{"formula": "Pd5AgTe", "sg": "P4/mmm, no. 123", "xc": "PET-OMat-S (machine-learned potential)", "lowest Γ-point phonon frequency excluding acoustic modes (imaginary reported as negative) [cm⁻¹]": 84.40}
{"formula": "LaLuAg2Cu2Zn6", "sg": "Imm2, no. 44", "case": "-1.6% biaxial strain in the (010) plane", "xc": "PBEsol", "lowest Γ-point phonon frequency excluding acoustic modes (imaginary reported as negative) [cm⁻¹]": 55.38}
{"formula": "Sn2O3", "sg": "R-3, no. 148", "case": "+1.2% biaxial strain in the (0001) plane", "xc": "r2SCAN+rVV10", "lowest Γ-point phonon frequency excluding acoustic modes (imaginary reported as negative) [cm⁻¹]": 115.6}
{"formula": "Cu5Pb", "sg": "R32, no. 155", "xc": "SevenNet-0 (machine-learned potential)", "lowest Γ-point phonon frequency excluding acoustic modes (imaginary reported as negative) [cm⁻¹]": -46.25}